First-principles data

vdW-DF2 predicts that SnZnSe2 in R3m (at 4 GPa) has an atomic volume of 27.7 Å³ per atom.